Computed values

Crystal & Case & Functional & Remark & Isotropic part of the zinc-67 hyperfine coupling [MHz] & ⁶⁷Zn dipolar hyperfine coupling T (A∥ = a$_{iso}$ + 2T) [MHz] \\
\hline
zinc monoxide (ZnO) & As$_{\mathrm{Zn}}$ defect, charge +2, spin 1/2, about C3v symmetry, nucleus: Zn with 4 O at 1.96 to 2.03 Å, 5.13 Å from the atom with the most spin & PBEsol on HSE06 geometries & this charge is never the stable one; the isotropic part lacks core polarization & 4.02 & 0.29 \\